A thin (110)-oriented layer of Cu (thickness ~11 Å, Ag replacing the outermost Cu atoms) was studied in DFT-r2SCAN, where its WF equals 4.11 eV.

Within DFT-PBEsol, a (110) slab of tetragonal TiNbCN (P4/mmm) (8.7 Å thick film) is found to have a WF of 3.41 eV.

Within DFT (LDA), a (010) slab of monoclinic Sb4Se3Te3 (C2/m) (6.2 Å thick film) is found to have a WF of 4.84 eV.

Within DFT-PBEsol, a (110) slab of rock-salt NbC (9.4 Å thick film) is found to have a WF of 3.87 eV. In the lab, NbC (Fm-3m) shows a work function of 3.8 eV.